Calculated properties

| Crystal | Case | Theory | Remark | Result |
|---|---|---|---|---|
| phosphorus–iridium neutral-atom pair in isolation | CM-frame energies, classical scattering off the repulsive wall of the lowest electronic state found | scalar-relativistic CCSD(T) | not checked against measurements | diffusion cross-section Q⁽¹⁾ at E = 100 eV 3.92 Å²; diffusion cross-section Q⁽¹⁾ at E = 300 eV 2.51 Å²; diffusion cross-section Q⁽¹⁾ at E = 1000 eV 1.34 Å² |
| reaction Cu(acac)2* → Cu(acac)* + acac* on Al-terminated θ-CuAl2(001) precovered with 10.9 O per nm² | 1.83 nm² cell, acac: acetylacetonate | harmonic transition-state theory on r2SCAN+rVV10//rev-vdW-DF2 | the same calculation in rev-vdW-DF2 missed its lab check on clean surfaces' barriers; the surface itself rearranges; the layer rearranges into a lower form than its reference; an adsorbed state may be short-lived; it may split as it lands; the layer has a lower arrangement that the search missed; counts from the reactant's rearranged layer; the top may be too high, as its layer is in a higher form than the reactant's; only an estimate, as no saddle converged; further bonds break past the saddle | log10 of the forward rate coefficient in s⁻¹ at 200 °C 9.0; log10 of the forward rate coefficient in s⁻¹ at 300 °C 9.4; log10 of the forward rate coefficient in s⁻¹ at 400 °C 9.7 |
| low-density amorphous InGaZnO$_{4}$ (5.53 g/cm³) | Zn atom (neighbours O at 1.96, 1.99, 2.02 and 2.04 Å; nearest metal In at 2.99 Å; 2.67 Å from the defect) at interstitial H (charge +1; as a hydroxyl; nearest metals Zn at 2.4 Å, Zn at 2.5 Å, Zn at 2.7 Å, In at 3.1 Å and Ga at 3.4 Å) | HSE06 ΔSCF on r2SCAN geometries | not checked against measurements; a learned potential made the glass; includes a lasting rearrangement of the glass; without the cell's charged background, about 0.2 eV higher per unit of positive charge | ΔBE(Zn 2p) relative to the Zn mean in the defect-free film 0.14 eV |
| HfF$_{4}$ (amorphous) | ligand transfer F* + SiCl2(CH3)2 → Cl* + SiFCl(CH3)2, which hands Cl to a top Hf atom (originally bonded to 6 F), 1.39 nm² supercell | transition-state theory on r2SCAN+rVV10 | this method missed its lab check on barriers; one site of one small amorphous model | log10 of the rate of passing over the activation barrier in s⁻¹ per available site, gas reactant at 1 Torr, 150 °C 0.5; log10 of the rate of passing over the activation barrier in s⁻¹ per available site, gas reactant at 1 Torr, 250 °C 0.3; log10 of the rate of passing over the activation barrier in s⁻¹ per available site, gas reactant at 1 Torr, 350 °C 0.3; log10 of the kinetic constant in s⁻¹ for the adsorbed molecule passing over the barrier at 150 °C 4.7; log10 of the kinetic constant in s⁻¹ for the adsorbed molecule passing over the barrier at 250 °C 6.1; log10 of the kinetic constant in s⁻¹ for the adsorbed molecule passing over the barrier at 350 °C 7.1 |